Calculations on Ce$_3$CaSe$_4$ (space group C2/m) with r2SCAN+rVV10 yield a max. atomic moment of 1.09 μ_B, a magnetic polarization J of 0.00 T, a magnitude of the spin polarization at the Fermi level of 0.00 % and an energy of the lowest non-ferromagnetic order relative to the ferromagnetic state of -6 meV per magnetic atom.
With DD-RSH-CAM with spin-orbit coupling, we obtain for SrCsI$_3$ (space group Cmcm) a calculated bandgap difference (lowest direct − fundamental, DD-RSH-CAM) of 0.10 eV.
Calculations on Sc$_4$SiS$_2$ (space group Cmcm) with r2SCAN+rVV10 yield an elongation ratio of the Wulff shape of 1.05, a flatness of the equilibrium crystal shape of 1.059, a Wulff area fraction of the main facet family of 46 %, a mean surface energy of the equilibrium morphology of 1.23 J/m², a formation energy of a 5-nanometer particle of -1.322 eV atom⁻¹ and a degree of sphericity of the equilibrium crystal habit of 0.91.
Calculations on V$_2$SiO$_5$ (space group P-1) with HSE06 yield a calculated smallest direct gap of 3.01 eV, a ρ of 4.20 g/cm^3 and a ΔE vs. competing phases of 24 meV atom⁻¹.